* α-Al2O3 (R-3c), F on O's site next to Zr on Al's site, in its lowest form at each charge: r2SCAN meta-GGA (remark: the supercell may bias an open shell's anisotropy; not checked against measurements) lowest diagonal component of the elastic dipole tensor in its principal axes, for charge state -1 and a Fermi level at the valence band edge (positive if it swells the crystal) 14.3 eV, intermediate principal value of the elastic dipole tensor (positive = expansive) for charge state -1, Fermi level at the VBM 26.6 eV, elastic dipole tensor, max. principal value (q = -1, EF at VBM, > 0 for expansion) 36.9 eV
* monoclinic hafnium dioxide, niobium–strontium defect pair (NbHf–SrHf), lowest-energy configuration for each charge state: DD-r²SCAN (remark: the supercell may bias an open shell's anisotropy; not checked against measurements) lowest diagonal component of the elastic dipole tensor in its principal axes, for charge state -2 and a Fermi level at the valence band edge (positive if it swells the crystal) 10.6 eV, intermediate principal value of the elastic dipole tensor (positive = expansive) for charge state -2, Fermi level at the VBM 16.0 eV, elastic dipole tensor, max. principal value (q = -2, EF at VBM, > 0 for expansion) 25.0 eV